Calculated properties

Q: What does transition-state theory on RPBE//r2SCAN+rVV10 give for the etch step (*Si)2(*SiF)SiF + H2O(g) → (*Si)2(*SiF)Si(OH) + HF(g) (H2O replacing F) on F/Si(100)-(2×1) with F-Si-Si-F dimers (1.18 nm² slab model) (remark: r2SCAN+rVV10 missed its lab check on barriers)?
A: The common logarithm of the rate in s⁻¹ per empty site for crossing the barrier from the gas at 1 Torr and 25 °C is -15.5, the common logarithm of the rate in s⁻¹ per empty site for crossing the barrier from the gas at 1 Torr and 250 °C is -7.9 and the common logarithm of the rate in s⁻¹ per empty site for crossing the barrier from the gas at 1 Torr and 600 °C is -3.7.

Task: estimate the transition-state theory on ωB97M-V//r2SCAN+rVV10 result for the reaction O-Mo(NtBu)2(NMe2)* + H2O → O-Mo(NtBu)(NHtBu)(NMe2)(OH)* (addition across a double bond; following O-H* + Mo(NtBu)2(NMe2)2 → O-Mo(NtBu)2(NMe2)* + HNMe2; the grafted Mo is bonded to one O of the surface) on α-cristobalite SiO2(101) with 4.9 single silanols per nm² (1.63 nm² cell) (remark: not checked against measurements).
Answer: lg(r/s⁻¹) per free surface site, gas → TS, 1 Torr, 100 °C -10.4, lg(r/s⁻¹) per free surface site, gas → TS, 1 Torr, 200 °C -7.8, lg(r/s⁻¹) per free surface site, gas → TS, 1 Torr, 300 °C -6.0, lg(r/s⁻¹) per free surface site, gas → TS, 1 Torr, 400 °C -4.8, log10(k/s⁻¹) from the adsorbed state at 100 °C -3.2 and log10(k/s⁻¹) from the adsorbed state at 200 °C -0.2

Q: What does transition-state theory on RPBE//r2SCAN+rVV10 give for the reaction SiH3(g) + Cl* → SiH3Cl(g) (abstraction by a radical) at a surface Ge atom next to Ge on Cl-covered Si(001)-2×1 (2.36 nm² cell) (remark: r2SCAN+rVV10 missed its lab check on barriers; a barrierless path may exist)?
A: The lg(r/s⁻¹) per free surface site, gas → TS, 1 Torr, 400 °C is 2.8, the lg(r/s⁻¹) per free surface site, gas → TS, 1 Torr, 600 °C is 3.1, the lg(r/s⁻¹) per free surface site, gas → TS, 1 Torr, 800 °C is 3.4 and the lg(r/s⁻¹) per free surface site, gas → TS, 1 Torr, 1000 °C is 3.6.